Calculated properties

crystal, space group, system, method, result
intermetallic CuAl₃, R3̄m, "(112̄0) facet, film thickness 7.1 Å", PBEsol, density of states within about 0.2 eV of the Fermi level 0.294 states/eV per atom
platinum palladium nickel silicide (PtPd₃Ni₂Si₃), Amm2, "(010) facet, film thickness 21.1 Å", PBEsol, mean distance to the nearest neighbour 2.344 Å; distance between the film's outermost nuclei 19.92 Å; shortest distance between two atoms 2.269 Å
MoSiC2, R3m, -, RPBE, calculated band gap 0.00 eV
B₄C₂La, Amm2, -, PBE, lattice constant a 3.965 Å; lattice constant b 6.000 Å; lattice constant c 5.680 Å